We ran r2SCAN+U on LiVO2(SO4) (space group Pna21) and found that its enthalpy of formation is -1.98 eV atom⁻¹.
We ran DFT-HSE06 on ordered GeTe0.75Se0.25 (space group R3m, #160) and found that its calculated energy gap is 0.48 eV.
We ran DFT-HSE06 on Ag2O3 (space group Fdd2, #43) and found that its calculated energy gap is 1.75 eV.
When CsRbNaSb (space group P-3m1, #164) is calculated with HSEsol, the volume is 42.0 Å³ per atom.